Computed values

| Formula | Space group | Method | Result |
|---|---|---|---|
| YWB3 | P21/m | DFT (r2SCAN) | average atomic basin volume of yttrium from Bader analysis 14.0 Å3; average atomic basin volume of tungsten from Bader analysis 15.1 Å3; average atomic basin volume of boron from Bader analysis 9.4 Å3 |
| Sr3Mg2Zn | P4/mmm | DFT (r2SCAN) | average atomic basin volume of strontium from Bader analysis 24.5 Å3; average atomic basin volume of magnesium from Bader analysis 45.6 Å3; average atomic basin volume of zinc from Bader analysis 40.5 Å3 |
| bismuth scandate | R3c | DFT (r2SCAN) | average atomic basin volume of bismuth from Bader analysis 18.9 Å3; average atomic basin volume of scandium from Bader analysis 8.4 Å3; average atomic basin volume of oxygen from Bader analysis 13.9 Å3 |
| C32H20Cu2Mo4N4O17 | P-1 | r2SCAN+rVV10 | average atomic basin volume of nitrogen from Bader analysis 12.5 Å3; average atomic basin volume of hydrogen from Bader analysis 6.2 Å3; average atomic basin volume of copper from Bader analysis 10.5 Å3; average atomic basin volume of molybdenum from Bader analysis 9.4 Å3; average atomic basin volume of carbon from Bader analysis 10.0 Å3; average atomic basin volume of oxygen from Bader analysis 15.7 Å3 |
| Yb7Al5Ge8 | C2/m | DFT (r2SCAN) | average atomic basin volume of ytterbium from Bader analysis 16.7 Å3; average atomic basin volume of aluminum from Bader analysis 12.6 Å3; average atomic basin volume of germanium from Bader analysis 30.2 Å3 |
| RbAgYF5 | C2/c | DFT (r2SCAN) | average atomic basin volume of rubidium from Bader analysis 26.7 Å3; average atomic basin volume of silver from Bader analysis 24.2 Å3; average atomic basin volume of yttrium from Bader analysis 12.4 Å3; average atomic basin volume of fluorine from Bader analysis 17.4 Å3 |
| La8Rh2IrPt | P2/m | DFT (r2SCAN) | average atomic basin volume of lanthanum from Bader analysis 31.5 Å3; average atomic basin volume of rhodium from Bader analysis 37.1 Å3; average atomic basin volume of iridium from Bader analysis 39.2 Å3; average atomic basin volume of platinum from Bader analysis 40.2 Å3 |
| Mg4Se3S | Pm-3m | DFT (r2SCAN) | average atomic basin volume of magnesium from Bader analysis 6.0 Å3; average atomic basin volume of selenium from Bader analysis 34.1 Å3; average atomic basin volume of sulfur from Bader analysis 32.1 Å3 |
| In3I2Cl | I4/mmm | r2SCAN+rVV10 | average atomic basin volume of indium from Bader analysis 32.0 Å3; average atomic basin volume of iodine from Bader analysis 47.2 Å3; average atomic basin volume of chlorine from Bader analysis 35.8 Å3 |
| La5AgSn3 | P63/mcm | DFT (r2SCAN) | average atomic basin volume of lanthanum from Bader analysis 26.2 Å3; average atomic basin volume of silver from Bader analysis 28.4 Å3; average atomic basin volume of tin from Bader analysis 42.4 Å3 |
| CsCrVI6 | P312 | r2SCAN+U+rVV10 | average atomic basin volume of cesium from Bader analysis 40.4 Å3; average atomic basin volume of chromium from Bader analysis 11.8 Å3; average atomic basin volume of vanadium from Bader analysis 13.1 Å3; average atomic basin volume of iodine from Bader analysis 46.7 Å3 |
| ZrPt9Sn2 | P4/mmm | DFT (r2SCAN) | average atomic basin volume of zirconium from Bader analysis 11.3 Å3; average atomic basin volume of platinum from Bader analysis 17.4 Å3; average atomic basin volume of tin from Bader analysis 13.7 Å3 |
| Y2Pt7Al12 | P-6 | DFT (r2SCAN) | average atomic basin volume of yttrium from Bader analysis 15.8 Å3; average atomic basin volume of platinum from Bader analysis 34.0 Å3; average atomic basin volume of aluminum from Bader analysis 6.7 Å3 |
| Sr2Mg(OH)6 | P21/c | DFT (r2SCAN) | average atomic basin volume of strontium from Bader analysis 16.3 Å3; average atomic basin volume of magnesium from Bader analysis 4.7 Å3; average atomic basin volume of oxygen from Bader analysis 15.4 Å3; average atomic basin volume of hydrogen from Bader analysis 2.2 Å3 |
| Hf3Zr2Ga3 | P63/mcm | DFT (r2SCAN) | average atomic basin volume of hafnium from Bader analysis 18.6 Å3; average atomic basin volume of zirconium from Bader analysis 15.7 Å3; average atomic basin volume of gallium from Bader analysis 23.8 Å3 |
| DL-alanine (C3H7NO2) | - | r2SCAN+rVV10 | average atomic basin volume of carbon from Bader analysis 7.0 Å3; average atomic basin volume of hydrogen from Bader analysis 4.6 Å3; average atomic basin volume of oxygen from Bader analysis 17.0 Å3; average atomic basin volume of nitrogen from Bader analysis 12.8 Å3 |
| Tl2UTe3O12 | R-3m | DFT (r2SCAN) | average atomic basin volume of thallium from Bader analysis 34.8 Å3; average atomic basin volume of uranium from Bader analysis 15.6 Å3; average atomic basin volume of tellurium from Bader analysis 9.1 Å3; average atomic basin volume of oxygen from Bader analysis 15.2 Å3 |
| LuCo3 | R-3m | DFT (r2SCAN) | average atomic basin volume of lutetium from Bader analysis 13.9 Å3; average atomic basin volume of cobalt from Bader analysis 14.0 Å3 |
| CsVO2(NO3)2 | P212121 | DFT (r2SCAN) | average atomic basin volume of cesium from Bader analysis 37.5 Å3; average atomic basin volume of vanadium from Bader analysis 7.0 Å3; average atomic basin volume of nitrogen from Bader analysis 5.8 Å3; average atomic basin volume of oxygen from Bader analysis 16.1 Å3 |
| Ca4Zn3Sn | R-3m | DFT (r2SCAN) | average atomic basin volume of calcium from Bader analysis 15.3 Å3; average atomic basin volume of zinc from Bader analysis 32.5 Å3; average atomic basin volume of tin from Bader analysis 44.4 Å3 |
| PtH2Br4 | P-1 | r2SCAN+rVV10 | average atomic basin volume of platinum from Bader analysis 22.9 Å3; average atomic basin volume of hydrogen from Bader analysis 3.9 Å3; average atomic basin volume of bromine from Bader analysis 32.8 Å3 |
| Rh2WO6 | P42/mnm | DFT (r2SCAN) | average atomic basin volume of rhodium from Bader analysis 11.5 Å3; average atomic basin volume of tungsten from Bader analysis 8.8 Å3; average atomic basin volume of oxygen from Bader analysis 10.9 Å3 |
| Tl4As | P4/nbm | r2SCAN+rVV10 | average atomic basin volume of thallium from Bader analysis 30.3 Å3; average atomic basin volume of arsenic from Bader analysis 26.9 Å3 |
| SrMn(SO4)2 | R-3 | r2SCAN+U | average atomic basin volume of strontium from Bader analysis 17.0 Å3; average atomic basin volume of manganese from Bader analysis 10.1 Å3; average atomic basin volume of sulfur from Bader analysis 3.4 Å3; average atomic basin volume of oxygen from Bader analysis 14.0 Å3 |